First-principles data

- (11-20)-oriented AuAg3 surface (space group R-3m), 4.3 Å film: EAM (force field) surface energy 1.12 J/m2
- (110)-oriented ZnSe surface, 10.0 Å film: GGA-PBEsol mean nearest-neighbour distance 2.404 Å, film thickness (nucleus to nucleus) 8.308 Å, shortest interatomic distance 2.378 Å
- B2CTe (space group R3m), sheet, 2 layers: LDA (remark: doubtful) WF 4.65 eV
- In2Ga2AlAs5 (space group Cm), (010) surface, 4.1 Å film: PET-OMat-S (machine-learned potential) surface energy 0.43 J/m2
- (10-10)-oriented ZrMn2 Laves phase surface, 12.6 Å film: GGA-PBEsol surface energy 2.62 J/m2
- W2SeTe3, sheet: HSE computed band gap 0.38 eV
- Sc3InAlN5 (space group I4mm), (110) surface, 6.7 Å film: GGA-PBE valence band maximum below the vacuum level 3.63 eV
- (001)-oriented rock salt PbTe surface, 16.1 Å film: rev-vdW-DF2 electron affinity (EA) 3.93 eV [measured: PbTe (Fm-3m): electron affinity = 4.6 eV]
- Sc2Al3InN6 (space group P1): MACE-MPA-0 (machine-learned potential) formation enthalpy -1.23 eV atom⁻¹
- BaCu2Ga (space group R-3m): GGA-PBE near-Fermi-level density of states (DOS, window half-width ≈ 0.2 eV) 0.514 states/eV per atom, average Fermi velocity 5.781 10⁵ m/s
- ordered Zr0.25Ti0.75Si2 (space group Amm2), Ga substituting for Si (next to 4 Si and 4 Ti), 1 in 24: GGA-PBEsol ΔE_sub 0.09 eV
- NbVMo2S8 (space group P-6m2): rVV10 lattice parameter along the a axis 3.256 Å, unit-cell parameter c 24.52 Å
- Co2NiSi6 (space group P-3m1): LDA near-Fermi-level density of states (DOS, window half-width ≈ 0.4 eV) 0.251 states/eV per atom
- MoSeTe (space group P-6m2): PBE0@PBE computed max. energy gap near E_F 1.732 eV, computed E_LUMO − E_HOMO 1.732 eV
- SnSiTe (space group P4/nmm), Se substituting for Te, 1 in 8: PET-OMat-S (machine-learned potential) (remark: doubtful: it includes the strain energy of another functional's geometry) ΔE_sub -0.31 eV
- Ag, (111)-oriented film, about 9 Å thick, with Pd for the outermost Ag: WC WF 5.26 eV